Crystal	Space group	Case	Method	Remark	Result
Cd3SeTe2	I-4m2	(100) surface plane, slab thickness = 6.7 Å	HSE06 hybrid DFT	-	computed band gap 2.19 eV
CdSb	Pbca	(010) surface, 8.4 Å film	DFT (PBEsol)	doubtful: it includes the strain energy of another functional's geometry	surface energy γ 0.36 J/m²